Computed values

PBEsol on rescaled r²SCAN geometries run on TaC (space group Fm-3m), B trapped at a vacancy of C (remark: not checked against measurements) finished: common logarithm of the vacancy content per matrix atom that puts half of the B in B–vacancy complexes at 100 °C = -54.5, common logarithm of the vacancy content per matrix atom that puts half of the B in B–vacancy complexes at 400 °C = -30.0, common logarithm of the vacancy content per matrix atom that puts half of the B in B–vacancy complexes at 800 °C = -18.6
r²SCAN+rVV10 on rescaled r²SCAN geometries run on Ti2AlC (space group P63/mmc), B trapped at a vacancy of Ti (remark: not checked against measurements; the lone vacancy reconstructs, with one Al atom moved from its own site to a site of Ti) finished: common logarithm of the vacancy content per matrix atom that puts half of the B in B–vacancy complexes at 100 °C = -10.0, common logarithm of the vacancy content per matrix atom that puts half of the B in B–vacancy complexes at 400 °C = -5.2, common logarithm of the vacancy content per matrix atom that puts half of the B in B–vacancy complexes at 800 °C = -3.0
r²SCAN+rVV10 on rescaled r²SCAN geometries run on TiAl3 (space group I4/mmm), B trapped at a vacancy of Al, the lowest of the inequivalent Al sites (remark: not checked against measurements) finished: common logarithm of the vacancy content per matrix atom that puts half of the B in B–vacancy complexes at 100 °C = -26.4, common logarithm of the vacancy content per matrix atom that puts half of the B in B–vacancy complexes at 400 °C = -15.2, common logarithm of the vacancy content per matrix atom that puts half of the B in B–vacancy complexes at 800 °C = -10.0
r²SCAN run on TiC (space group Fm3̄m), V_Ti–B complex (remark: not checked against measurements; the lone vacancy reconstructs, with host C displaced off the lattice sites) finished: common logarithm of the vacancy content per matrix atom that puts half of the B in B–vacancy complexes at 100 °C = -42.3, common logarithm of the vacancy content per matrix atom that puts half of the B in B–vacancy complexes at 400 °C = -23.8, common logarithm of the vacancy content per matrix atom that puts half of the B in B–vacancy complexes at 800 °C = -15.2